Simulation summary

[GGA-PBEsol] Sn3Ga (Pm-3m), on the lattice of Cu3Ga (remark: doubtful): average band velocity magnitude at EF = 14.21 10⁵ m/s
[MS-PBEl] CrS (P63/mmc) (remark: not the ground state; doubtful): average band velocity magnitude at EF = 2.905 10⁵ m/s
[GGA-PBEsol] intermetallic YGa3 (Pm-3m), (001) plane strained biaxially by -3% (remark: doubtful): average band velocity magnitude at EF = 7.130 10⁵ m/s
[r²SCAN] Sr2CoGe (strontium cobalt germanide) (R3m), ε = +2% along [0001], all other strain components zero (remark: doubtful): average band velocity magnitude at EF = 2.996 10⁵ m/s
[HSE] Ti (P6/mmm), +1% uniaxial strain along [0001]: average band velocity magnitude at EF = 2.341 10⁵ m/s, strain energy per atom = 1.647 meV per atom, uniaxial stress (+ tensile, − compressive) = 2.942 GPa
[v2-sregTM] ScWB2 (scandium tungsten boride) (Amm2), at the lattice parameters of TiWB2 (remark: doubtful): average band velocity magnitude at EF = 5.189 10⁵ m/s
[AM05] ZrMoN2 (zirconium molybdenum nitride) (P4/mmm) (remark: doubtful): average band velocity magnitude at EF = 5.055 10⁵ m/s
[r²SCAN] intermetallic IrCu2Ni (I4/mmm): average band velocity magnitude at EF = 2.181 10⁵ m/s, spin polarization around the Fermi energy = -61.03 %, largest on-site spin moment = 0.620 μ_B
[HSE] intermetallic Ti3Sn (Pm-3m), [110]–[001] shear strain: +1.12% (remark: doubtful): average band velocity magnitude at EF = 2.222 10⁵ m/s
[DFT-LDA] L12 Ni3Sn (Pm-3m), uniaxially strained by +1.2% along [001]: average band velocity magnitude at EF = 1.449 10⁵ m/s
[GGA-PBEsol] L10 AuCu (P4/mmm), uniaxially strained by -0.8% along [110] (remark: doubtful): average band velocity magnitude at EF = 9.401 10⁵ m/s
[HSEsol] NbS (niobium sulfide) (P6_3/mmc), initialized in the wurtzite phase: average band velocity magnitude at EF = 5.306 10⁵ m/s